Formula & Symmetry & Method & Formation energy [eV/atom] \\
\hline
NiCo2Cd3 & P4/mmm & GGA-PBEsol & 0.28 \\
Nb3Ru & P4/mmm, tetragonal & WC & -0.22 \\
Hf2TiZrN4 & P2/m, monoclinic & r²SCAN & -1.89 \\
NaAgTl2S2Se2 & C2, monoclinic & r²SCAN & -0.47 \\